{"formula": "4H-silicon carbide", "sg": "P63mc", "case": "Hg(Si), 4H polytype, charge +1, spin 3/2, on the hexagonal site of Si, about C3v symmetry, nucleus: Si with 4 C at 1.86 to 1.88 Å, 1.86 Å from the atom with the most spin, mean of 3 alike, the higher in isotropic coupling's size of 2 such", "xc": "r²SCAN on HSE06 geometries", "spin density integrated over the atom's Voronoi cell [electrons]": 0.007}
{"formula": "cubic yttria", "case": "(H(i) + Hf(Y)) complex, charge -1, spin 1/2, on the Y site with 6 O at a mean 2.28 Å, about C1 symmetry, nucleus: Y with 6 O at 2.23 to 2.45 Å, with the most spin", "xc": "r²SCAN on HSE06 geometries", "spin density integrated over the atom's Voronoi cell [electrons]": 0.164}
{"formula": "HfO2", "sg": "Pca21", "case": "N on O's site next to N on O's site, charge +3, spin 1/2, on the O site with 3 Hf at a mean 2.10 Å and the O site with 4 Hf at a mean 2.18 Å, about C1 symmetry, nucleus: Hf with 5 O at 1.96 to 2.16 Å and 2 N at 2.24 to 2.40 Å, 2.4 Å from the atom with the most spin", "xc": "PBEsol on HSE06 geometries", "remark": "the electron may be partly the host's own", "spin density integrated over the atom's Voronoi cell [electrons]": 0.060}
{"formula": "cubic diamond (carbon)", "case": "Co(C), charge 0, spin 1/2, about C2v symmetry, nucleus: C with 4 C at 1.51 to 1.55 Å, 2.62 Å from the atom with the most spin, mean of 4 alike", "xc": "r²SCAN on HSE06 geometries", "spin density integrated over the atom's Voronoi cell [electrons]": 0.013}
{"formula": "zinc-blende GaAs", "sg": "F-43m", "case": "As on Ga's site next to O on As's site, charge 0, spin 1/2, about C3v symmetry, nucleus: Ga with 1 O at 1.98 Å and 3 As at 2.45 to 2.51 Å, 3.82 Å from the atom with the most spin, mean of 3 alike", "xc": "HSE06", "remark": "this charge is never the stable one; the cell is far too small for this state", "spin density integrated over the atom's Voronoi cell [electrons]": 0.057, "spin-up minus spin-down s occupation in the atom's PAW sphere [electrons]": 0.026, "l = 1 component of the spin population in the atom's PAW sphere [electrons]": 0.017, "d-orbital spin population in the atom's PAW sphere [electrons]": 0.001}
{"formula": "HfZrO4 (HZO)", "sg": "Pc", "case": "(N(O) + Al(Zr)) complex, polar orthorhombic phase, Hf and Zr in alternate (001) planes, charge +1, spin 1/2, on the O site with 1 Hf and 2 Zr at a mean 2.11 Å, about C1 symmetry, nucleus: Hf with 7 O at 2.05 to 2.27 Å, 3.06 Å from the atom with the most spin", "xc": "DD-PBE0 on HSE06 geometries", "spin density integrated over the atom's Voronoi cell [electrons]": 0.009}
{"formula": "HfSiO4 (hafnium orthosilicate)", "sg": "I41/amd", "case": "(Ti(Hf) + Al(Si)) complex, charge +2, spin 3/2, about C1 symmetry, nucleus: Ti with 7 O at 1.93 to 2.30 Å, part of the defect, 4.64 Å from the atom with the most spin", "xc": "DD-PBE0 on HSE06 geometries", "spin density integrated over the atom's Voronoi cell [electrons]": -0.036}
{"formula": "hexagonal lanthana", "case": "(Y(La) + Y(La)) complex, charge +1, spin 1/2, about Cs symmetry, nucleus: La with 7 O at 2.37 to 2.71 Å, 4.34 Å from the atom with the most spin", "xc": "PBEsol on HSE06 geometries", "spin density integrated over the atom's Voronoi cell [electrons]": 0.003}